Relaxed structures from a DFT study of C on As's site at the As core of the 30° Shockley partial in AlAs (F-43m)

They can include metastable forms and reference structures, such as a clean host or a free molecule. Learned potentials proposed many of the starting structures, and made any amorphous part.

The defect in the dipole's cell (Al288As287C, charge -3), relaxed in r2SCAN:
576
Lattice="21.4726 -19.6914 0.9582 20.3661 19.6914 -0.876 0 0 16.0645" pbc="T T T"
As 12.519 9.406 -0.375
Al 14.854 10.219 -0.254
Al 28.781 10.276 -0.315
As 17.218 6.131 -0.207
As 24.19 6.134 -0.176
Al 19.538 6.945 -0.173
Al 26.501 6.961 -0.231
As 19.522 9.407 -0.184
As 26.477 9.417 -0.233
Al 21.843 10.229 -0.179
As 14.881 12.687 -0.225
Al 24.174 13.519 -0.174
Al 24.25 3.675 -0.121
As 21.854 12.687 -0.141
Al 17.215 13.505 -0.147
As 17.278 15.966 -0.054
As 24.212 15.972 -0.094
Al 19.615 16.803 -0.027
Al 12.968 -2.851 0.199
Al 26.906 -2.868 0.222
As 29.347 -6.967 0.386
Al 10.722 -6.141 0.415
As 10.688 -3.714 0.364
As 31.693 -3.603 0.373
Al 31.674 -6.092 0.476
As 8.413 -6.978 0.593
Al 6.163 -2.859 0.725
Al 34.049 -2.823 0.832
As 6.262 -0.406 0.889
Al 4 0.416 0.949
As 41.261 -0.425 1.099
Al 38.972 0.412 1.15
As 34.211 -0.377 1.234
As 4.264 2.873 1.219
Al 6.649 3.629 1.301
As 6.677 6.11 1.388
Al 34.546 3.754 1.479
As 34.589 6.204 1.511
Al 9.029 6.887 1.545
As 32.237 3.023 1.636
Al 11.353 10.249 1.61
As 11.446 2.796 1.68
As 13.711 6.125 1.71
Al 29.957 7.028 1.657
As 29.941 9.472 1.674
As 9.457 -0.541 1.808
Al 13.754 3.653 1.78
Al 27.721 3.688 1.827
As 20.709 6.129 1.843
As 27.666 6.15 1.77
Al 16.037 6.943 1.788
Al 23.025 6.949 1.833
As 16.029 9.409 1.768
As 23.001 9.407 1.826
Al 18.356 10.226 1.822
Al 25.316 10.232 1.785
As 25.312 12.684 1.821
As 30.078 -0.432 1.918
As 18.451 2.857 1.886
As 25.418 2.858 1.891
Al 20.764 3.669 1.9
As 18.376 12.689 1.861
Al 20.704 13.514 1.878
Al 23.094 16.811 1.942
As 16.25 -0.411 2.048
As 23.241 -0.425 2.025
Al 11.649 0.341 1.992
Al 18.557 0.398 2.023
Al 25.547 0.399 1.998
As 20.761 15.974 1.968
As 18.76 -16.814 2.216
Al 21.084 -15.99 2.183
Al 21.135 -6.149 2.244
As 14.097 -3.672 2.247
As 21.073 -3.692 2.166
Al 16.399 -2.863 2.179
Al 23.388 -2.88 2.176
As 21.15 -13.527 2.255
Al 16.529 -12.675 2.305
Al 23.481 -12.715 2.268
As 23.498 -10.251 2.288
As 16.528 -10.219 2.317
Al 18.846 -9.416 2.282
Al 25.831 -9.448 2.333
As 18.82 -6.961 2.254
As 25.817 -6.983 2.299
Al 14.163 -6.12 2.317
As 28.099 -3.699 2.271
Al 30.42 -2.836 2.307
Al 32.209 0.67 2.304
Al 11.885 -9.391 2.44
As 11.854 -6.938 2.442
Al 28.146 -6.162 2.369
Al 9.55 -2.854 2.393
As 30.509 -10.309 2.468
As 32.844 -6.956 2.516
Al 7.255 -6.171 2.62
Al 35.188 -6.165 2.731
As 7.27 -3.738 2.696
As 35.243 -3.701 2.821
Al 37.6 -2.889 2.92
Al 7.553 0.37 2.916
As 2.886 -0.417 2.983
Al 0.589 0.411 3.044
As 37.814 -0.432 3.134
Al 35.516 0.373 3.227
As 7.814 2.819 3.337
As 35.667 2.857 3.447
Al 33.43 7.019 3.53
Al 10.191 3.555 3.622
As 10.192 6.053 3.602
As 12.52 9.406 3.644
Al 31.142 3.832 3.675
As 31.103 6.265 3.661
Al 12.516 6.92 3.697
Al 28.785 10.266 3.702
As 14.946 2.848 3.831
As 28.887 2.861 3.824
As 17.215 6.128 3.812
As 24.194 6.135 3.839
Al 19.537 6.944 3.845
Al 26.504 6.966 3.783
As 19.521 9.406 3.832
As 26.477 9.42 3.783
Al 14.852 10.226 3.765
Al 21.843 10.229 3.839
As 14.876 12.696 3.794
Al 24.178 13.517 3.848
As 21.945 2.854 3.916
Al 17.266 3.664 3.88
Al 24.25 3.676 3.893
As 21.856 12.689 3.877
Al 17.212 13.509 3.872
As 24.226 15.976 3.933
As 19.772 -0.42 4.029
As 26.681 -0.426 4.04
Al 22.071 0.396 4.022
Al 28.984 0.381 3.961
As 17.271 15.971 3.969
Al 19.61 16.805 3.99
Al 15.067 0.39 4.058
As 22.239 -16.814 4.181
Al 17.604 -15.989 4.237
Al 24.583 -16 4.192
As 17.593 -3.692 4.182
As 24.574 -3.704 4.208
Al 19.896 -2.874 4.162
Al 26.894 -2.875 4.244
As 12.75 -0.417 4.152
As 17.67 -13.52 4.301
As 24.644 -13.534 4.277
Al 19.991 -12.707 4.269
Al 26.989 -12.738 4.344
As 20.004 -10.244 4.289
Al 15.371 -9.407 4.337
Al 22.328 -9.432 4.291
As 15.343 -6.959 4.311
As 22.307 -6.971 4.262
Al 24.633 -6.164 4.291
Al 17.652 -6.144 4.26
Al 12.942 -2.863 4.271
As 27.008 -10.264 4.355
As 13.062 -10.229 4.415
As 29.352 -6.968 4.401
As 31.706 -3.596 4.384
Al 29.347 -9.455 4.456
Al 10.697 -6.112 4.472
Al 31.678 -6.09 4.49
As 10.635 -3.648 4.474
As 8.403 -6.981 4.614
Al 6.19 -2.889 4.751
Al 34.084 -2.854 4.834
Al 32.275 0.67 4.893
As 6.398 -0.432 4.953
Al 4.093 0.404 5.001
As 41.239 -0.421 5.112
Al 38.938 0.412 5.176
As 4.274 2.869 5.243
As 34.411 -0.444 5.266
Al 6.637 3.659 5.33
As 6.674 6.129 5.412
Al 34.568 3.76 5.475
As 34.594 6.208 5.518
Al 9.026 6.895 5.586
Al 11.352 10.251 5.629
As 11.405 2.767 5.726
As 32.278 3.002 5.655
As 13.699 6.105 5.733
Al 29.951 7.026 5.688
As 29.94 9.465 5.697
Al 13.741 3.627 5.818
Al 27.711 3.688 5.817
As 27.66 6.148 5.784
Al 16.028 6.932 5.807
Al 23.028 6.947 5.848
As 16.023 9.4 5.783
As 23 9.405 5.843
Al 18.352 10.22 5.838
Al 25.316 10.225 5.805
As 25.308 12.677 5.846
As 18.463 2.856 5.903
As 25.41 2.856 5.905
Al 20.774 3.671 5.917
As 20.713 6.13 5.858
As 18.374 12.683 5.875
Al 20.701 13.51 5.895
As 16.326 -0.425 6.037
As 30.268 -0.366 5.959
Al 18.612 0.399 6.029
Al 25.516 0.397 6.03
As 20.757 15.97 5.981
Al 23.086 16.81 5.962
As 23.219 -0.428 6.058
As 18.753 -16.813 6.231
Al 21.081 -15.992 6.199
As 14.14 -3.711 6.249
As 21.072 -3.693 6.187
Al 16.432 -2.878 6.188
Al 23.386 -2.883 6.195
As 21.149 -13.528 6.27
Al 16.533 -12.672 6.323
Al 23.48 -12.714 6.284
As 16.528 -10.216 6.345
As 23.499 -10.249 6.303
Al 18.846 -9.415 6.299
As 18.818 -6.961 6.275
As 25.824 -6.975 6.314
Al 14.185 -6.156 6.331
Al 21.134 -6.15 6.262
As 28.122 -3.677 6.282
Al 30.449 -2.799 6.319
Al 11.672 0.357 6.284
Al 11.899 -9.444 6.436
Al 25.834 -9.444 6.353
As 11.887 -7.008 6.419
Al 28.155 -6.146 6.382
As 30.508 -10.304 6.494
As 32.841 -6.954 6.533
Al 9.568 -2.983 6.627
Al 7.255 -6.194 6.652
Al 35.183 -6.164 6.757
As 7.253 -3.756 6.751
As 35.229 -3.699 6.861
Al 37.584 -2.88 6.943
As 2.885 -0.418 6.984
Al 0.591 0.413 7.038
Al 7.4 0.392 7.089
As 37.764 -0.419 7.176
As 9.599 -0.606 7.343
Al 35.465 0.437 7.305
As 7.801 2.831 7.358
As 35.663 2.898 7.473
Al 33.433 7.003 7.547
As 10.189 6.03 7.634
Al 10.211 3.518 7.712
Al 31.12 3.765 7.668
As 31.114 6.214 7.669
Al 12.508 6.914 7.72
As 12.516 9.4 7.66
Al 28.778 10.25 7.723
As 28.852 2.883 7.831
As 17.218 6.131 7.828
Al 26.5 6.951 7.803
As 19.52 9.405 7.849
As 26.473 9.405 7.802
Al 14.85 10.215 7.782
As 14.879 12.684 7.808
Al 29.02 0.432 7.913
As 14.964 2.837 7.852
As 21.945 2.851 7.938
Al 17.271 3.669 7.893
Al 24.253 3.672 7.913
As 24.189 6.13 7.858
Al 19.539 6.945 7.861
Al 21.841 10.226 7.856
As 21.848 12.684 7.896
Al 17.212 13.503 7.885
Al 24.169 13.51 7.87
As 26.719 -0.417 8.03
As 17.273 15.965 7.976
As 24.197 15.965 7.955
Al 19.609 16.802 8.002
As 19.747 -0.418 8.078
Al 15.235 0.379 8.071
Al 22.052 0.393 8.058
As 22.236 -16.814 8.197
Al 24.58 -16.001 8.216
As 17.596 -3.69 8.209
As 24.581 -3.698 8.223
Al 19.896 -2.872 8.185
As 12.992 -0.463 8.213
Al 17.61 -15.983 8.258
As 17.672 -13.518 8.318
As 24.64 -13.535 8.293
Al 19.992 -12.703 8.285
As 20.006 -10.242 8.305
Al 22.33 -9.43 8.307
As 22.312 -6.969 8.278
Al 24.637 -6.16 8.306
Al 17.65 -6.141 8.283
Al 13.037 -2.918 8.292
Al 26.904 -2.869 8.253
Al 26.986 -12.744 8.377
As 27.005 -10.268 8.377
As 13.061 -10.242 8.438
Al 15.364 -9.398 8.366
As 29.345 -6.963 8.417
As 15.335 -6.941 8.356
As 31.692 -3.602 8.403
Al 29.34 -9.446 8.474
Al 10.758 -6.294 8.478
Al 31.673 -6.09 8.508
As 10.793 -3.897 8.488
As 8.412 -7.007 8.636
Al 6.143 -2.874 8.789
Al 34.048 -2.821 8.862
As 6.248 -0.427 9.072
As 41.254 -0.425 9.11
Al 3.991 0.412 9.053
Al 38.966 0.413 9.168
As 34.21 -0.375 9.261
As 4.256 2.871 9.27
Al 6.64 3.62 9.379
As 6.673 6.104 9.44
Al 34.546 3.754 9.511
As 34.587 6.203 9.545
Al 9.018 6.905 9.599
Al 11.35 10.252 9.643
As 32.237 3.023 9.669
As 13.706 6.106 9.743
Al 29.957 7.017 9.692
As 29.948 9.458 9.71
As 11.478 2.66 9.76
Al 13.74 3.628 9.838
As 27.666 6.144 9.805
Al 16.029 6.929 9.825
As 16.024 9.398 9.802
Al 25.317 10.227 9.821
As 9.709 -0.638 9.934
As 18.455 2.852 9.92
As 25.419 2.856 9.926
Al 20.765 3.668 9.934
Al 27.721 3.684 9.861
As 20.709 6.127 9.875
Al 23.024 6.947 9.867
As 23 9.403 9.859
Al 18.35 10.218 9.856
As 18.367 12.681 9.894
As 25.316 12.677 9.859
Al 20.693 13.506 9.914
As 30.077 -0.431 9.951
Al 25.552 0.398 10.035
As 20.738 15.965 10.002
Al 23.062 16.804 9.984
As 23.247 -0.426 10.069
Al 18.569 0.397 10.088
As 18.757 -16.813 10.247
Al 21.08 -15.989 10.215
As 21.077 -3.693 10.206
Al 16.43 -2.856 10.209
Al 23.391 -2.881 10.212
As 16.277 -0.409 10.155
As 21.147 -13.526 10.286
Al 16.529 -12.679 10.34
Al 23.477 -12.714 10.301
As 23.496 -10.25 10.32
Al 18.846 -9.415 10.316
As 18.822 -6.96 10.293
As 25.815 -6.982 10.333
Al 21.137 -6.149 10.278
As 28.097 -3.697 10.303
As 14.134 -3.645 10.349
Al 30.42 -2.835 10.34
Al 32.21 0.67 10.336
As 16.53 -10.224 10.36
Al 25.829 -9.448 10.372
Al 28.143 -6.159 10.402
Al 14.179 -6.103 10.381
Al 12.006 0.182 10.414
As 30.502 -10.296 10.505
Al 11.913 -9.462 10.477
As 11.915 -7.036 10.482
As 32.842 -6.953 10.547
Al 9.606 -3.038 10.464
Al 7.263 -6.185 10.667
As 7.272 -3.749 10.747
Al 35.186 -6.165 10.763
As 35.24 -3.701 10.852
Al 37.595 -2.888 10.95
As 2.804 -0.425 11.02
Al 7.669 0.279 11.097
Al 0.533 0.417 11.071
As 37.81 -0.431 11.157
Al 35.512 0.374 11.255
As 7.869 2.765 11.368
As 35.663 2.858 11.481
As 10.197 6.053 11.624
Al 33.436 7.01 11.576
Al 10.248 3.55 11.662
Al 31.143 3.831 11.71
As 31.105 6.263 11.698
Al 12.516 6.924 11.725
As 12.519 9.409 11.673
Al 28.798 10.279 11.735
As 17.2 6.092 11.843
Al 26.508 6.97 11.817
As 26.489 9.426 11.816
Al 14.851 10.225 11.797
As 14.872 12.695 11.826
As 14.918 2.761 11.857
As 28.888 2.86 11.858
Al 17.229 3.615 11.907
Al 24.251 3.678 11.926
As 24.197 6.137 11.872
Al 19.522 6.925 11.876
As 19.514 9.391 11.864
Al 21.836 10.219 11.871
As 21.848 12.679 11.909
Al 17.207 13.507 11.904
Al 24.169 13.511 11.88
Al 28.988 0.381 11.996
As 21.946 2.855 11.951
As 17.26 15.969 12.002
As 24.207 15.964 11.958
Al 19.595 16.803 12.024
C 12.913 -0.457 12.095
As 19.777 -0.421 12.084
As 26.685 -0.425 12.077
Al 14.77 0.249 12.066
Al 22.073 0.397 12.065
As 22.225 -16.811 12.217
Al 24.571 -15.996 12.238
As 17.595 -3.684 12.232
As 24.574 -3.703 12.244
Al 19.895 -2.875 12.203
Al 12.971 -2.466 12.24
Al 17.601 -15.99 12.269
As 17.669 -13.523 12.335
As 24.637 -13.531 12.311
Al 19.988 -12.705 12.301
As 20.003 -10.243 12.323
Al 22.326 -9.43 12.324
As 22.308 -6.97 12.297
Al 24.633 -6.162 12.325
Al 17.657 -6.132 12.3
Al 26.895 -2.875 12.278
Al 26.986 -12.748 12.394
As 27.006 -10.27 12.393
Al 15.373 -9.402 12.379
As 15.351 -6.952 12.363
As 29.349 -6.962 12.434
As 10.817 -3.72 12.446
As 31.706 -3.594 12.416
As 13.072 -10.243 12.475
Al 29.341 -9.447 12.492
Al 10.777 -6.153 12.476
Al 31.677 -6.088 12.522
As 8.446 -6.965 12.646
Al 6.157 -2.865 12.791
Al 34.084 -2.853 12.867
Al 32.279 0.669 12.926
As 6.26 -0.421 13.003
Al 4 0.411 13.023
As 41.205 -0.422 13.146
Al 38.915 0.412 13.209
As 34.416 -0.444 13.299
As 4.269 2.868 13.273
Al 6.668 3.593 13.366
As 6.682 6.085 13.442
Al 34.568 3.76 13.513
As 9.516 -0.539 13.622
As 34.596 6.208 13.565
Al 9.025 6.892 13.605
Al 11.852 0.193 13.679
As 11.469 2.711 13.691
As 32.279 3.001 13.689
Al 29.953 7.035 13.722
As 29.945 9.475 13.732
Al 11.35 10.251 13.659
Al 13.741 3.643 13.814
As 13.709 6.119 13.755
As 27.663 6.153 13.818
Al 16.033 6.934 13.833
As 16.027 9.402 13.812
Al 25.32 10.235 13.833
As 18.45 2.852 13.932
As 25.412 2.859 13.939
Al 20.762 3.666 13.947
Al 27.713 3.692 13.85
As 20.709 6.126 13.889
Al 23.025 6.948 13.879
As 23.004 9.406 13.873
Al 18.352 10.219 13.869
As 18.372 12.681 13.906
As 25.323 12.687 13.869
Al 20.697 13.508 13.925
As 16.235 -0.414 14.028
As 30.272 -0.366 13.994
Al 18.538 0.394 14.043
As 20.748 15.966 14.01
Al 23.074 16.806 13.986
As 23.224 -0.428 14.094
Al 25.52 0.4 14.065
Al 21.069 -15.988 14.233
As 21.071 -3.693 14.227
As 14.09 -3.621 14.218
Al 16.396 -2.855 14.227
Al 23.384 -2.882 14.231
As 18.744 -16.814 14.264
As 21.144 -13.525 14.303
Al 23.475 -12.71 14.317
As 23.498 -10.246 14.335
Al 18.847 -9.412 14.335
As 18.819 -6.958 14.313
As 25.825 -6.973 14.347
Al 14.166 -6.076 14.339
Al 21.134 -6.149 14.299
As 28.124 -3.676 14.316
Al 16.535 -12.674 14.358
As 16.532 -10.219 14.38
Al 25.833 -9.441 14.385
Al 28.155 -6.145 14.417
Al 9.571 -2.845 14.387
Al 30.45 -2.799 14.353
As 30.505 -10.305 14.52
Al 11.902 -9.421 14.486
As 11.893 -6.984 14.481
As 32.839 -6.954 14.565
Al 7.27 -6.159 14.669
Al 35.182 -6.164 14.79
As 7.286 -3.724 14.751
As 35.228 -3.699 14.895
Al 37.582 -2.881 14.98
As 2.82 -0.421 15.007
Al 7.681 0.298 15.02
Al 0.549 0.418 15.072
As 37.764 -0.42 15.22
Al 35.466 0.434 15.343
As 7.851 2.773 15.389
As 35.664 2.894 15.509
Al 10.23 3.509 15.642
As 10.204 6.025 15.632
Al 33.43 7.02 15.589
Al 31.121 3.769 15.701
As 31.115 6.22 15.702
Al 12.515 6.92 15.738
Al 29.023 0.434 15.946
As 14.952 2.846 15.865
As 28.854 2.886 15.864
Al 17.26 3.666 15.922
As 12.811 -0.419 16.002
Al 15.096 0.374 16.047
As 21.94 2.852 15.967
As 19.723 -0.416 16.082
As 26.723 -0.416 16.063
Al 22.035 0.394 16.079
As 22.23 -16.811 16.225
Al 24.577 -15.996 16.238
As 17.575 -3.683 16.242
Al 19.879 -2.87 16.216
Al 17.609 -15.984 16.293
As 24.639 -13.53 16.322
Al 19.993 -12.703 16.32
As 20.009 -10.242 16.338
Al 22.331 -9.43 16.34
As 22.314 -6.969 16.312
Al 24.638 -6.158 16.339
Al 17.64 -6.134 16.315
As 24.584 -3.698 16.256
As 17.674 -13.519 16.353
Al 26.99 -12.75 16.391
As 27.007 -10.272 16.402
Al 15.359 -9.384 16.386
As 15.322 -6.925 16.356
As 13.054 -10.219 16.489
Al 29.342 -9.451 16.504
